formula; space group; system; theory; remark; result
amorphous mixed oxide of indium, gallium and zinc in the atomic proportions 2:1:3; -; "O atom (bonded to 2 Ga and 1 Zn; 3.25 Å from the defect) at interstitial H (charge -1; as a hydroxyl; nearest metals Zn at 2.4 Å, Ga at 2.4 Å, Zn at 2.4 Å, Zn at 2.7 Å and Ga at 3.1 Å)"; HSE06 on r2SCAN geometries; "such values missed their lab check; a learned potential made the glass; it may ionize in a larger cell; metals trap two of the electrons, and in HSE06 such forms are almost never as stable as charge +1"; C_Q(¹⁷O) 4.68 MHz
SiH4* on Si-terminated RhSi(011) (MnP prototype, b < a < c) at a preadsorbed Cl coverage of 8.8 nm⁻²; -; 1.58 nm² of surface per periodic cell; rev-vdW-DF2; "this method missed its lab check on clean surfaces; it binds differently on the clean surface"; shift in adsorption energy vs. the clean surface (positive if weaker) 0.23 eV
B3 AlP; -; Fe-on-Al substitution (FeAl), neutral charge state, spin magnetic moment 5 μ_B; HSE06 (partly with r2SCAN force constants) + T-matrix and Boltzmann transport; "the same calculation in r2SCAN missed its lab check; leaves out scattering by the defect's spin or reorientation"; "phonon thermal conductivity at 300 K and a defect density of 1 × 10¹⁷ cm⁻³ 105 W/m-K; κ_ph (T = 300 K, n_def = 1 × 10¹⁸ cm⁻³) 104 W/m-K; lattice heat conductivity for 1 × 10¹⁹ defects per cubic centimeter at 300 K 96.4 W/m-K; lattice thermal conductivity at 300 K for a defect concentration of 1 × 10²⁰ cm⁻³ 63.7 W/m-K; phonon heat conductivity for 1 × 10²¹ defects per cubic centimeter at 300 K 26.5 W/m-K"
splitting of CH3NH2* into CH3* and NH2* on the Ni2Al3(10-11) surface with aluminum as the outermost layer; -; -; RPBE//rev-vdW-DF2; -; "E_a from the adsorbed reactant 1.61 eV; TS energy vs. gas-phase reactant 0.80 eV"
surface reaction SiF2N(CH3)2* → N(CH3)2* + SiF2* on C54 TiSi2(131) (Si/Ti termination, a < b < c setting); -; -; RPBE//rev-vdW-DF2; -; E_a from the adsorbed reactant 0.44 eV
beta-Si3N4; P63/m; C-on-Si substitution paired with a Ti-on-Si substitution (CSi–TiSi), spin state with total moment 0 μB for defect charge 0 and 1 μB for defect charge -1, metastable form of the defect at charge -1; DD-r2SCAN; -; "total mass-weighted distortion ΔQ (0/-1) 1.11 amu^½ Å; peak atomic displacement for the 0/-1 charge-state pair 0.10 Å"
Pd2Si; P-62m; migration of the Cl interstitial, on the way Cl takes a site of Pd and pushes that atom out, at the highest saddle for diffusion in three dimensions, Cl next to 1 Si and 4 Pd, host Si/Pd displaced off the lattice sites; DFT-r2SCAN; -; "vibrational quantum of Cl for the lower of two modes orthogonal to the reaction coordinate (rigid host) 24 meV; ħω of Cl (stiffer of two modes perpendicular to the path, fixed host) 34 meV"
surface reaction H2* + Br* → HBr* + H* on the Hf/N-terminated HfN(100) surface; -; -; rev-vdW-DF2; "this method missed its lab check; a lower path, on which other bonds change too, may exist; freeing the products takes more than this barrier; the path's real top is probably higher; probably too high; only an estimate, as no saddle converged; a reactant or product has no intact minimum"; ΔE‡ from the separately adsorbed reactants 1.92 eV